Computed values

With transition-state theory with Eckart tunneling on ωB97M-V//ωB97X-D3(BJ), we obtain for the vapor-phase oxidative addition (OA) step Rh(CH2CHCH2)(CO)2 + SiH4 → RhH(CH2CHCH2)(SiH3)(CO)2 (remark: this method missed its lab check on rates; a lower saddle may exist; part of the path wasn't followed, so the barrier may be higher; may be far slower at low pressure) a log10 of the per-collision reaction probability at 100 °C in the high-pressure limit of -5.8, a log10 of the per-collision reaction probability at 200 °C in the high-pressure limit of -5.5, a log10 of the per-collision reaction probability at 300 °C in the high-pressure limit of -5.3 and a log10 of the per-collision reaction probability at 400 °C in the high-pressure limit of -5.1. Calculations on the gas-phase reaction between SiBr4 and SiF2 yielding the insertion product SiBr3SiBrF2 with transition-state theory with Eckart tunneling on ωB97M-V//ωB97X-D3(BJ) (remark: this method missed its lab check on rates; may be far slower at low pressure) yield a log10 of the per-collision reaction probability at 100 °C in the high-pressure limit of -14.6, a log10 of the per-collision reaction probability at 200 °C in the high-pressure limit of -12.6, a log10 of the per-collision reaction probability at 300 °C in the high-pressure limit of -11.3 and a log10 of the per-collision reaction probability at 400 °C in the high-pressure limit of -10.3. Calculations on the gas-phase ligand-exchange reaction WOCl4 + In(CH3)3 → WO(CH3)Cl3 + In(CH3)2Cl with transition-state theory with Eckart tunneling on ωB97M-V//ωB97X-D3(BJ) (remark: not checked against measurements; overstated, as the saddle lies below the reactants) yield a log10 of the per-collision reaction probability at 100 °C in the high-pressure limit of -4.1, a log10 of the per-collision reaction probability at 200 °C in the high-pressure limit of -4.6, a log10 of the per-collision reaction probability at 300 °C in the high-pressure limit of -5.0 and a log10 of the per-collision reaction probability at 400 °C in the high-pressure limit of -5.2. Calculations on the gas-phase addition W((CH3)3CN)2(N(CH3)2)2 + H2O → W((CH3)3CNH)((CH3)3CN)(N(CH3)2)2(OH) with transition-state theory with Eckart tunneling on ωB97M-V//ωB97X-D3(BJ) (remark: not checked against measurements; may be far slower at low pressure) yield a log10 of the per-collision reaction probability at 100 °C in the high-pressure limit of -10.1, a log10 of the per-collision reaction probability at 200 °C in the high-pressure limit of -9.2, a log10 of the per-collision reaction probability at 300 °C in the high-pressure limit of -8.6 and a log10 of the per-collision reaction probability at 400 °C in the high-pressure limit of -8.0.